Q: What does LDA give for tetragonal Mg3RhAg2 (P4/mmm)?
A: The enthalpy of formation is -0.3 eV per atom.